First-principles data

[DFT-r2SCAN] monoclinic Mg₃Cd₃S₅Se [Pm, #6], neutral cadmium-site vacancy (next to 3 S and 1 Se), 24 atoms per supercell (remark: doubtful: the moment doesn't fit the electron count, so bands are partly filled on this k-mesh): total spin moment ms of the cell = 1.778 μB, largest atomic spin magnetic moment = 0.416 μB
[optB88-vdW] rhombohedral MgNi₂IrO₆ [R3, #146], neutral antisite nickel on the iridium sublattice, 40 atoms per supercell (remark: doubtful): total spin moment ms of the cell = 5 μB, largest atomic spin magnetic moment = 0.886 μB
[r2SCAN+rVV10] rhombohedral Bi₂Se₃ [R3̄c, #167], tin-on-bismuth substitution, site fraction 1/12 (remark: doubtful: the moment doesn't fit the electron count, so bands are partly filled on this k-mesh): total spin moment ms of the cell = 0.556 μB, largest atomic spin magnetic moment = 0.101 μB
[r2SCAN+rVV10] orthorhombic SbTaO₄ [Pnna, #52], tungsten-on-tantalum substitution, site fraction 1/8: total spin moment ms of the cell = 1 μB, largest atomic spin magnetic moment = 0.441 μB
[LAK] orthorhombic MgHOF [Pnma, #62], phosphorus-on-oxygen substitution, site fraction 1/8: total spin moment ms of the cell = 1 μB, largest atomic spin magnetic moment = 0.384 μB
[optB88-vdW] WAlO4 [C2/m], Pb substituting for Al, 1 in 6: total spin moment ms of the cell = 1 μB, largest atomic spin magnetic moment = 0.805 μB
[optB88-vdW] thortveitite-type Sc₂Ge₂O₇, lithium-on-germanium substitution, 12.5% Li doping: total spin moment ms of the cell = 3 μB, largest atomic spin magnetic moment = 0.527 μB
[DFT-PBEsol] 8H-SiC, iridium-on-silicon substitution (site 3 of 4), 12.5% Ir doping (remark: doubtful): total spin moment ms of the cell = 0.098 μB, largest atomic spin magnetic moment = 0.077 μB
[r2SCAN+rVV10] rhombohedral CrGa₂AlO₆ [R3, #146], neutral gallium-site vacancy (site 2 of 2), 40 atoms per supercell: total spin moment ms of the cell = 9 μB, largest atomic spin magnetic moment = 2.168 μB
[SCAN+rVV10] orthorhombic ScNbO₄ [Pnc2, #30], germanium-on-niobium substitution, site fraction 1/8: total spin moment ms of the cell = 1 μB, largest atomic spin magnetic moment = 0.236 μB
[vdW-DF2] wurtzite-derived beta-CuGaO₂, lead-on-gallium substitution, site fraction 1/8 (remark: doubtful): total spin moment ms of the cell = 0.000 μB, largest atomic spin magnetic moment = 0.000 μB
[r2SCAN+rVV10] scheelite-type CaMoO₄, sodium-on-calcium substitution, site fraction 1/8: total spin moment ms of the cell = 0.994 μB, largest atomic spin magnetic moment = 0.056 μB
[LAK] orthorhombic Sn₂Ge₃SiN₈ [Imm2, #44], bismuth-on-germanium substitution (4-fold site), site fraction 1/6 (remark: doubtful): total spin moment ms of the cell = 0.250 μB, largest atomic spin magnetic moment = 0.057 μB
[DFT-PBEsol] SnGe5 [P3m1], neutral Ge vacancy (site 7 of 10), 48-atom cell (remark: doubtful): total spin moment ms of the cell = 0.209 μB, largest atomic spin magnetic moment = 0.026 μB
[DFT-PBEsol] monoclinic Na₂Ti₆O₁₃ [C2/m, #12], neutral antisite titanium on the sodium sublattice, 42 atoms per supercell: total spin moment ms of the cell = 2.994 μB, largest atomic spin magnetic moment = 0.927 μB
[DFT-r2SCAN] Ni3Cu4 [I4/mmm], neutral Ni-on-Cu antisite (site 1 of 2), 35-atom cell (remark: doubtful): total spin moment ms of the cell = 7.332 μB